crystal & space group & system & theory & result \\
\hline
Pb4Sn3Se2Te5 & Cm & Sb substituting for Pb (site 4 of 4), 1 in 12 & DFT-r2SCAN & energy of substitution 1.63 eV \\
barium scandium gold selenide (BaScAuSe3) & P21/m, monoclinic & (010) surface, 8.1 Å film & DFT (LDA) & EA 3.49 eV \\